Computed values

* C₆H₂₈N₆S₆Pb₂ (P1̄): r²SCAN (remark: doubtful: the cell isn't fully relaxed) mean electron mass 3.86 electron masses
* CsY₂TlTe₄ (P6̄m2): AM05 mean electron mass 0.53 electron masses
* CaCu₂S₂ (P3̄m1): HSE mean electron mass 0.22 electron masses
* LiAuAl₂Se₄ (I4̄2m): HSE mean electron mass 0.21 electron masses